We ran HSE06 ΔSCF on r2SCAN+rVV10 geometries on a Si atom (in H8NSi3; bonded to 3 H and N; Si-N 1.75 Å) of reacted trisilylamine (split into H8NSi3 (on Si) and H (on Si)) on clean Si(100)-p(2×2) surface with asymmetric dimers (coverage 0.85 per nm²) (remark: its lab check passed, but had no case like this; other products may be lower) and found that its Si 2p3/2 binding energy (referenced to the vacuum level of the adsorbate-free surface, calibrated to one measured line) is 106.66 eV and its Si 2p3/2 core-level shift with respect to the substrate line is 2.37 eV. We ran RPBE on r2SCAN geometries on Sb on Ti's site at the I2 stacking fault on (0001) in titanium (P6₃/mmc, No. 194) (remark: not checked against measurements; the reference site may not be converged) and found that its segregation energy at the site closest to the fault plane (negative = bound) is -0.408 eV. When a free-standing 1.15 nm diameter [10-10] nanowire of ruthenium (P6₃/mmc, No. 194) (36 atoms per repeat) is calculated with r2SCAN meta-GGA (remark: magnetic here, unlike the bulk, perhaps spuriously; functionals differ widely on its moments), the highest atom-resolved magnetic moment is 1.13 Bohr magnetons, the lowest site magnetic moment (largest moment taken as positive) is -0.32 Bohr magnetons and the Σμ_i over all atoms in the 36-atom cell is 7.14 Bohr magnetons. When the gas-phase dissociative ionization e⁻ + HfCp2(NH2) → HfCp2 + NH2⁺ + 2 e⁻ is calculated with B2GP-PLYP-D3(BJ)//ωB97X-D3(BJ) (remark: not checked against measurements; a ground state's spin is unsure), the thermochemical threshold E_th(0 K) is 15.69 eV. When an S atom (bonded to 2 H, and to Al of the surface; donating an H bond to O) of intact adsorbed H2S on bare amorphous Al2O3 (coverage 0.90 per nm²) is calculated with r2SCAN ΔSCF on r2SCAN+rVV10 geometries (remark: its lab check passed, but had no case like this; one small patch, and a learned potential made the glass; at best metastable, as a reacted form is lower), the S 2p3/2 binding energy (referenced to the vacuum level of the adsorbate-free surface, calibrated to one measured line) is 170.59 eV. When the reaction O-H* + Hf(NMe2)4 → O-Hf(NMe2)3* + HNMe2 (Hf(NMe2)4 = tetrakis(dimethylamido)hafnium) at a full inhibitor layer of 1,2,4-triazole (bound by triazole + OH* → C2H2N3* + H2O; 4.2 per nm²), less one molecule per cell, on amorphous HfO₂ with 6.7 OH/nm² (1.19 nm² cell) is calculated with optB88-vdW//r2SCAN+rVV10 (remark: not checked against measurements; one patch of a glass that a learned potential made; the top may be a constrained point on the way into the layer), the E_TS − E(separated reactants) is -0.84 eV and the inhibitor-induced shift in transition-state energy (inhibited minus uninhibited surface, each at its best site) is 1.18 eV. When V_O–2F complex near the interface of a-SiO₂ on a-InGaZnO₄ (0.7 Å into the amorphous InGaZnO4 from interface 2) is calculated with HSE06 hybrid DFT (remark: one site in one model; a lower structure may be missing; includes a wider rearrangement of the stack; not checked against measurements), the binding energy (positive if bound) relative to 2 separate atoms of interstitial F 3.8 Å into the amorphous SiO₂, Fermi level at the VBM of amorphous InGaZnO₄ is 0.69 eV. We ran r2SCAN meta-GGA on a H–N defect pair (Hᵢ–N_O) in monoclinic zirconia (charge 0, on the O site with 3 Zr at 2.05 to 2.16 Å) (remark: such values missed their lab check, which had only other elements) and found that its initial-state ΔBE(Zr 3d) vs. defect-free crystal (single atom at r = 2.2 Å from defect center) is -0.17 eV, its initial-state ΔBE(Zr 3d) vs. defect-free crystal (single atom at r = 2.3 Å from defect center) is -0.15 eV, its initial-state ΔBE(Zr 3d) vs. defect-free crystal (single atom at r = 2.4 Å from defect center) is -0.15 eV and its ΔE_B(Zr 3d) relative to the perfect crystal (initial state, mean of 2 atoms 3.2 Å from the defect centre) is -0.01 eV. When a surface O atom (bonded to Si, and to Hf of the adsorbate; 0.4 Å below the adsorbate-free surface's top heavy atom) beside the adsorbed product of the step O-Hf(NEt2)3* + H → O-Hf(NEt2)2(NEtCHMe)* + H2 (earlier: Hf(NEt2)4 binds at O-H and loses NEt2 as HNEt2) on α-cristobalite SiO₂(101) surface with 4.9 single silanol groups per nm² (coverage 0.61 per nm²) is calculated with r2SCAN ΔSCF on r2SCAN+rVV10 geometries (remark: its lab check passed, but had no case like this; the product may have lower forms), the O 1s binding energy (referenced to the vacuum level of the adsorbate-free surface, calibrated to one measured line) is 536.31 eV, the O 1s core-level shift with respect to the substrate line is -1.66 eV, the O 1s core-level shift excluding final-state screening, relative to the same line of the substrate is -0.90 eV and the final-state relaxation term in BE(O 1s) − BE(substrate O 1s) is -0.76 eV. We ran r2SCAN + a Boltzmann size-effect model on VIr₃ (Pm-3m, No. 221) ((110) top surface, current along [001], single crystal with fully diffuse surfaces) (remark: not checked against measurements; its bulk resistivity comes from a calculation that missed its lab check) and found that its line resistivity at 295 K (5 nm CD, aspect ratio 1) is 33.4 micro-ohm cm, its line resistivity at 295 K (10 nm CD, aspect ratio 1) is 21.9 micro-ohm cm and its line resistivity at 295 K (20 nm CD, aspect ratio 1) is 16.2 micro-ohm cm. When the gas-phase reaction LaCp2Cl → LaCp2 + Cl is calculated with a collision-limit estimate on CCSD(T)//PBE0-D3(BJ) (remark: not checked against measurements; a large T1 diagnostic), the log₁₀ of the upper-bound high-pressure-limit rate coefficient in s⁻¹ at 200 °C is -42.6, the log₁₀ of the upper-bound high-pressure-limit rate coefficient in s⁻¹ at 300 °C is -32.5 and the log₁₀ of the upper-bound high-pressure-limit rate coefficient in s⁻¹ at 400 °C is -25.3. When an O–N defect pair (Oᵢ–N_C) in 4H-silicon carbide (4H polytype, charge +1, on the C site with 4 Si at 1.88 to 1.90 Å) is calculated with r2SCAN meta-GGA, the q_Bader(Si) for one atom 1.3 Å from the defect center is 2.88 e, the q_Bader(Si) for one atom 1.8 Å from the defect center is 2.74 e, the q_Bader(C) for one atom 2.5 Å from the defect center is -1.49 e, the mean QTAIM charge q(Si) of 2 atoms 2.6 Å from the centre of the defect is 2.80 e, the mean QTAIM charge q(C) of 2 atoms 2.7 Å from the centre of the defect is -2.75 e and the mean QTAIM charge q(C) of 2 atoms 2.8 Å from the centre of the defect is -2.70 e. We ran r2SCAN meta-GGA on a vacancy–N defect pair (VLa–NO) in hexagonal lanthanum oxide (P-3m1, No. 164) (charge +2, on the O site with 4 La at 2.37 to 2.45 Å) (remark: such values missed their lab check) and found that its initial-state ΔBE(O 1s) vs. defect-free crystal (single atom at r = 3.7 Å from defect center) is 0.27 eV, its initial-state ΔBE(O 1s) vs. defect-free crystal (single atom at r = 3.8 Å from defect center) is 0.34 eV, its initial-state ΔBE(O 1s) vs. defect-free crystal (single atom at r = 4.0 Å from defect center) is -0.13 eV, its initial-state ΔBE(O 1s) vs. defect-free crystal (single atom at r = 4.1 Å from defect center) is 0.25 eV, its initial-state ΔBE(O 1s) vs. defect-free crystal (single atom at r = 4.4 Å from defect center) is 0.35 eV and its initial-state ΔBE(O 1s) vs. defect-free crystal (single atom at r = 5.5 Å from defect center) is 0.40 eV. We ran r2SCAN + Boltzmann transport with a constant mean free path on LaAg₂Si₂ (I4/mmm, No. 139) (r2SCAN structure) (remark: this method missed its lab check) and found that its ordinary R_H at 295 K (H ∥ a, low-field limit, negative if electron-like) is 5.01 ×10⁻¹⁰ m³/C, its low-field ordinary R_H (295 K, H ∥ c) is 1.98 ×10⁻¹⁰ m³/C and its orientation-averaged normal Hall coefficient at 295 K (low field, negative for n-type conduction) is 4.00 ×10⁻¹⁰ m³/C. When a Zn atom (bonded to 4 O; 2.78 Å from the defect) at interstitial H (charge +1; as a hydroxyl; nearest metals Zn at 2.6 Å, Zn at 2.7 Å, Zn at 2.8 Å, Zn at 3.0 Å and Zn at 3.0 Å) in amorphous Ga-Zn oxide (Ga:Zn = 1:5) is calculated with r2SCAN meta-GGA (remark: such values missed their lab check; a learned potential made the glass; includes a lasting rearrangement of the glass; the sign means little, as η is near 1), the ⁶⁷Zn C_Q is 23.0 MHz and the η_Q is 0.96. We ran r2SCAN on r2SCAN+rVV10 geometries on a Si atom (in H6NSi3; bonded to 2 H and N, and to O of the surface; one of 2 alike) of reacted trisilylamine (split into H6NSi3 (on Mo and O) and 3 × H (on Mo)) on Mo(110) surface with a 1/2 ML (2×1) oxygen overlayer in threefold sites (coverage 0.89 per nm²) (remark: other products may be lower) and found that its Si Bader charge (ground state) is 2.87 e, its final-state partial charge on Si from Bader analysis, including the charge of the core hole is 2.41 e and its extra electrons in the adsorbate's Bader volumes with the core hole relative to the ground state (overestimate of charge transfer) is 0.61. When the reaction Rh(cyclo[C(CHCH3)CHCHCHCH])* → Rh* + cyclo[C(CHCH3)CHCHCHCH]* on Rh(211) is calculated with optB88-vdW//rev-vdW-DF2 (remark: the same calculation in rev-vdW-DF2 missed its lab check; close to its periodic image, so may depend on the cell's size), the E_a from the adsorbed reactant is 0.46 eV. We ran r2SCAN+rVV10//rev-vdW-DF2 on NiCl2 adsorbed on Si-terminated NiSi2(111) (remark: the same calculation in rev-vdW-DF2 missed its lab check on binding energies) and found that its free energy of adsorption with harmonic vibrational contributions at 200 °C and 10 Pa is -1.52 eV, its free energy of adsorption with harmonic vibrational contributions at 300 °C and 10 Pa is -1.27 eV and its free energy of adsorption with harmonic vibrational contributions at 400 °C and 10 Pa is -1.02 eV. We ran DD-PBE0 on HSE06 geometries on Au on Zn's site in wurtzite ZnO (P63mc) (charge +2, spin 1/2, about Cs symmetry, nucleus: O with 4 Zn at 1.94 to 1.98 Å, 3.09 Å from the atom with the most spin, mean of 2 alike) and found that its ¹⁷O Fermi contact term is -4.10 MHz, its ¹⁷O dipolar hyperfine coupling T (A∥ = a_iso + 2T) is -5.24 MHz, its C_Q(¹⁷O) is -0.61 MHz and its net spin within the atom's Voronoi cell is 0.029 electrons. When Nb on Co's site at the basal ⟨a⟩ edge dislocation in cobalt (P6₃/mmc, No. 194) (Burgers vector 1/3⟨11-20⟩, line along ⟨1-100⟩, glide plane (0001), one defect per 8.7 Å of line) is calculated with RPBE, the d_NN(Nb) at the dislocation core is 2.54 Å, the Loewdin partial charge of the niobium atom at the dislocation core is -0.12 e, the m_Hirshfeld(Nb) at the dislocation core is 0.59 Bohr magnetons, the separation between the most favourable binding site and the centre of the dislocation core is 3.1 Å and the excess Voronoi cell volume at its preferred segregation site in the solute-free core is 6.3 %. We ran r2SCAN+rVV10 on the reaction Mo(MeCp)(CO)2(NO) → Mo(MeCp)(CO)(NO)* + CO (Mo(MeCp)(CO)2(NO) = dicarbonyl(methylcyclopentadienyl)(nitrosyl)molybdenum) at a full inhibitor layer of acetylacetone (enol) (bound by Hacac + NH2* → C5H7O2* + NH3; 3.4 per nm²), less one molecule per cell, on amorphous Si3N4 with 4.3 NH2 and 4.3 NH per nm² (1.16 nm² cell) (remark: an unconfirmed saddle; one patch of a glass that a learned potential made; the slab has a lower form) and found that its interatomic distance between the reacting molybdenum and nitrogen atoms at the transition state is 2.34 Å and its interatomic distance between the reacting molybdenum and carbon atoms at the transition state is 2.53 Å. We ran RPBE//rev-vdW-DF2 on an adlayer of atomic O on N-terminated ε-TaN(10-11) (1.12 nm² cell) (remark: not checked against measurements; the surface itself rearranges; lies above a mixture of thinner and denser layers in rev-vdW-DF2) and found that its mean formation energy per adsorbate at 14.3 per nm², against O₂(g) is -2.59 eV. We ran r2SCAN meta-GGA on gallium nitride (P6₃mc, No. 186) (wurtzite structure, under a constant hydrostatic pressure of 8 GPa, in tension along [2-1-10], other stresses relaxed, stress and strain counted from the hydrostatic state) and found that its ρv² of the slowest elastic wave at 20% elongation is 20.4 GPa. We ran PBE0-D3(BJ)/SMD//B3LYP-D4 with no outer waters on the aqueous conversion of [NbOF(OH)4]²⁻ (octahedral, singlet) to [NbO2F(OH)2]²⁻ (trigonal bipyramidal, singlet) (balanced by liquid water) (remark: not checked against measurements) and found that its change in standard Gibbs free energy at 25 °C is -2.8 kJ/mol.